DFT results

Tl4CdHgSi2Te8 in P-42m by DFT (PBEsol) => energy of mixing from Tl2HgSiTe4 and Tl2CdSiTe4 in the I-42m structure 0.044 meV/atom